Calculated properties

[r2SCAN+rVV10] free-standing HfO₂ slab (parent phase: monoclinic P21/c, orientation: (011), cation layers: 8), surface peroxide formed by adding 3 O to each face of the 37 Å² cell (remark: not checked against measurements): mean bond length of O bound to 3 cations (at the surface) = 2.08 Å, mean Bader charge of O bound to 3 cations (at the surface) = -1.29 e, mean bond length of peroxide O bound to 1 cation (at the surface) = 2.04 Å, mean Bader charge of peroxide O bound to 1 cation (at the surface) = -0.52 e, mean bond length of peroxide O bound to 2 cations (at the surface) = 2.16 Å, mean Bader charge of peroxide O bound to 2 cations (at the surface) = -0.62 e
[r2SCAN+rVV10] a free-standing (201) film of 8 cation layers cut from antipolar orthorhombic (Pbca) Hf0.5Zr0.5O2, indexed on a 10.0 × 5.2 × 5.1 Å cell, Hf and Zr in alternate planes, with 6 H2O taken up on each face per 75 Å² cell (remark: not checked against measurements; some molecules are loosely bound and turn easily; sensitive to the arrangement of H): mean bond length of O bound to 3 cations (at the face with the lower vacuum level) = 2.10 Å, mean Bader charge of O bound to 3 cations (at the face with the lower vacuum level) = -1.31 e, mean bond length of OH bound to 1 cation (at the face with the lower vacuum level) = 2.06 Å, mean Bader charge of OH bound to 1 cation (at the face with the lower vacuum level) = -0.69 e, mean bond length of OH bound to 2 cations (at the face with the lower vacuum level) = 2.18 Å, mean Bader charge of OH bound to 2 cations (at the face with the lower vacuum level) = -0.70 e
[r2SCAN+rVV10] antipolar o-ZrO₂ (210) film (Pbca, freestanding, 8 cation layers thick), planes indexed using lattice constants 10.1, 5.3, 5.1 Å, after adsorption of 3 H₂O on each face of the 74 Å² cell (remark: not checked against measurements): mean bond length of O bound to 3 cations (at the surface) = 2.11 Å, mean Bader charge of O bound to 3 cations (at the surface) = -1.32 e, mean bond length of OH bound to 1 cation (at the surface) = 1.99 Å, mean Bader charge of OH bound to 1 cation (at the surface) = -0.67 e, mean bond length of OH bound to 2 cations (at the surface) = 2.20 Å, mean Bader charge of OH bound to 2 cations (at the surface) = -0.70 e
[r2SCAN+rVV10] unsupported orthorhombic GeO₂(001) film (α-PbO₂ type, Pbcn, 4 cation layers), indexed with a = 4.3 Å, b = 5.3 Å, c = 4.8 Å, no adsorbates (remark: not checked against measurements): mean bond length of O bound to 3 cations (at the surface) = 1.91 Å, mean Bader charge of O bound to 3 cations (at the surface) = -1.27 e